[LAK + Landauer transport] Sc at the Σ3(111)[1-10] coherent twin boundary in fcc Cu, on Cu sites, solute coverage 6.02 atoms/nm² (remark: the same calculation in r2SCAN missed its lab check on pure metals' clean boundaries; the solute hardly binds there; the solute's site lies off the boundary plane; may not be converged): excess specific resistance relative to the clean boundary = 0.428 fΩ m², RA product = 0.453 fΩ m², ⟨R⟩, average electron reflection probability = 33.6 %, G/A (Landauer) = 0.7402 ×10¹⁵ S/m²